With DFT-r2SCAN, we obtain for P_Ge (next to 1 Ge, 1 Si and 2 Sn) in Sn2SiGe2 (Cm) (25% P doping) a DOS within ~0.4 eV of EF of 0.237 states/eV per atom.

Calculations on I_Cl^× in ZrI2Cl (Amm2) (32-atom simulation cell) with r2SCANh (remark: doubtful) yield a calculated largest gap near EF of 0.847 eV.

Calculations on Cs2SeTe2 (Cmc21) with DFT-PBEsol (remark: doubtful: the gap is so narrow that the bands may be inverted) yield a hole eff. mass (directional harmonic avg.) of 0.250 m₀.

Calculations on CaIrGa4 (Pmma) with PET-MAD-S 1.6 (machine-learned potential) yield a volume of 18.4 Å3/atom.